Calculated properties

r2SCAN on HSE06 geometries gives titanium at an interstitial site in m-hafnium dioxide (charge +1, spin 1/2, about Ci symmetry, nucleus: Hf with 7 O at 2.05 to 2.24 Å, 2.96 Å from the atom with the most spin, mean of 2 alike) (remark: hardly checked against measurements for such a metal; the isotropic part lacks core polarization) an isotropic ¹⁷⁷Hf hyperfine coupling a of -11.5 MHz and an axial ¹⁷⁷Hf hyperfine coupling b (A∥ = a + 2b) of 1.26 MHz.